{"formula": "surface reaction N(CH3)2_ads → CH3NCH2_ads + H_ads on single-crystal W(110)", "xc": "harmonic transition-state theory on rev-vdW-DF2", "remark": "this method missed its lab check on barriers", "log10(k1/s⁻¹), forward step, T = 200 °C": 8.7, "log10(k1/s⁻¹), forward step, T = 300 °C": 9.4, "log10(k1/s⁻¹), forward step, T = 400 °C": 9.9, "log10 of the backward rate constant in site⁻¹ s⁻¹ at 300 °C and unit coverages": 0.4}
{"formula": "the reaction cyclo[C(CHC)CHCHCHCH]* → CHCHCHCHCCHC* on Ir(111)", "xc": "harmonic transition-state theory on RPBE//rev-vdW-DF2", "log10(k1/s⁻¹), forward step, T = 200 °C": 0.4, "log10(k1/s⁻¹), forward step, T = 300 °C": 2.6, "log10(k1/s⁻¹), forward step, T = 400 °C": 4.2, "log10 of the reverse rate coefficient in s⁻¹ at 300 °C": 2.9}
{"formula": "surface reaction COH_ads → CO_ads + H_ads on single-crystal Ru(10-15)", "xc": "harmonic transition-state theory on optB88-vdW//rev-vdW-DF2", "remark": "the same calculation in rev-vdW-DF2 missed its lab check on barriers", "log10(k1/s⁻¹), forward step, T = 200 °C": 10.3, "log10(k1/s⁻¹), forward step, T = 300 °C": 10.7, "log10(k1/s⁻¹), forward step, T = 400 °C": 11.0, "log10 of the backward rate constant in site⁻¹ s⁻¹ at 300 °C and unit coverages": 1.1}
{"formula": "reaction AlH3(N(CH3)3)* → AlH2(N(CH3)3)* + H* on Al-terminated θ-CuAl2(001) precovered with 2.2 dmap per nm²", "case": "1.83 nm² cell, dmap: 1-dimethylamino-2-propoxide", "xc": "harmonic transition-state theory on optB88-vdW//rev-vdW-DF2", "remark": "the same calculation in rev-vdW-DF2 missed its lab check on clean surfaces' barriers; the surface itself rearranges; the saddle has no imaginary mode on a rigid slab; may be too fast, as any rise to the separated fragments isn't counted", "log10(k1/s⁻¹), forward step, T = 200 °C": 7.3, "log10(k1/s⁻¹), forward step, T = 300 °C": 8.3, "log10(k1/s⁻¹), forward step, T = 400 °C": 9.0}
{"formula": "SiHOCH(CH2N(CH3)2)(CH3)* → dmap* + SiH* on Si-terminated NiSi2(111)", "case": "dmap: 1-dimethylamino-2-propoxide", "xc": "harmonic transition-state theory on RPBE//rev-vdW-DF2", "log10(k1/s⁻¹), forward step, T = 200 °C": 10.0, "log10(k1/s⁻¹), forward step, T = 300 °C": 10.5, "log10(k1/s⁻¹), forward step, T = 400 °C": 10.8, "log10 of the backward rate constant in site⁻¹ s⁻¹ at 300 °C and unit coverages": 6.2}
{"formula": "reaction SiHCH3* → CH3* + SiH* on Si/Ti-terminated C54-TiSi2(131) (axes a < b < c)", "xc": "harmonic transition-state theory on optB88-vdW//rev-vdW-DF2", "remark": "the same calculation in rev-vdW-DF2 missed its lab check on barriers", "log10(k1/s⁻¹), forward step, T = 200 °C": 5.1, "log10(k1/s⁻¹), forward step, T = 300 °C": 6.4, "log10(k1/s⁻¹), forward step, T = 400 °C": 7.4, "log10 of the backward rate constant in site⁻¹ s⁻¹ at 300 °C and unit coverages": 8.5}
{"formula": "the reaction SiF2CH3* → CH3* + SiF2* on Si-terminated Mo3Si(110)", "xc": "harmonic transition-state theory on RPBE//rev-vdW-DF2", "log10(k1/s⁻¹), forward step, T = 200 °C": 3.9, "log10(k1/s⁻¹), forward step, T = 300 °C": 5.4, "log10(k1/s⁻¹), forward step, T = 400 °C": 6.4, "log10 of the backward rate constant in site⁻¹ s⁻¹ at 300 °C and unit coverages": 6.0}
{"formula": "the reaction CH2CH* → CH2C* + H* on Mo(111)", "xc": "harmonic transition-state theory on rev-vdW-DF2", "remark": "this method missed its lab check on barriers", "log10(k1/s⁻¹), forward step, T = 200 °C": 11.1, "log10(k1/s⁻¹), forward step, T = 300 °C": 11.5, "log10(k1/s⁻¹), forward step, T = 400 °C": 11.8, "log10 of the backward rate constant in site⁻¹ s⁻¹ at 300 °C and unit coverages": 6.1}
{"formula": "reaction Ti(CH3CH(CH3)O)2* → Ti(CH3CH(CH3)O)(CH3C(CH3)O)* + H* on Al-terminated Al3Ti(110)", "xc": "harmonic transition-state theory on rev-vdW-DF2", "remark": "this method missed its lab check on barriers; the barrier may be too low, as DFT didn't follow the whole path", "log10(k1/s⁻¹), forward step, T = 200 °C": 4.0, "log10(k1/s⁻¹), forward step, T = 300 °C": 5.4, "log10(k1/s⁻¹), forward step, T = 400 °C": 6.4}
{"formula": "surface step Rh(C2H4)2(acac)* → Rh(C2H4)2* + acac* on the Rh(111) surface", "case": "acac: acetylacetonate", "xc": "harmonic transition-state theory on optB88-vdW//rev-vdW-DF2", "remark": "the same calculation in rev-vdW-DF2 missed its lab check on barriers; it probably has a faster way to split", "log10(k1/s⁻¹), forward step, T = 200 °C": 9.0, "log10(k1/s⁻¹), forward step, T = 300 °C": 9.9, "log10(k1/s⁻¹), forward step, T = 400 °C": 10.5, "log10 of the backward rate constant in site⁻¹ s⁻¹ at 300 °C and unit coverages": 8.4, "log10 of the probability of reaction per surface impingement from the gas at 300 °C": 0.0}
{"formula": "reaction Al(Me-amd)(C2H5)2* → Al(C2H5)2* + Me-amd* on Al-terminated RuAl(100)", "case": "Me-amd: N,N'-dimethylacetamidinate", "xc": "harmonic transition-state theory on optB88-vdW//rev-vdW-DF2", "remark": "the same calculation in rev-vdW-DF2 missed its lab check on barriers", "log10(k1/s⁻¹), forward step, T = 200 °C": 7.5, "log10(k1/s⁻¹), forward step, T = 300 °C": 8.5, "log10(k1/s⁻¹), forward step, T = 400 °C": 9.3, "log10 of the backward rate constant in site⁻¹ s⁻¹ at 300 °C and unit coverages": 7.7, "log10 of the probability of reaction per surface impingement from the gas at 300 °C": 0.0}
{"formula": "scission of surface-bound SiClCH3 into surface-bound CH3 and SiCl on the Ni/Si termination of NiSi(111)", "xc": "harmonic transition-state theory on rev-vdW-DF2", "remark": "this method missed its lab check on barriers", "log10(k1/s⁻¹), forward step, T = 200 °C": 1.4, "log10(k1/s⁻¹), forward step, T = 300 °C": 3.3, "log10(k1/s⁻¹), forward step, T = 400 °C": 4.6, "log10 of the backward rate constant in site⁻¹ s⁻¹ at 300 °C and unit coverages": -3.5}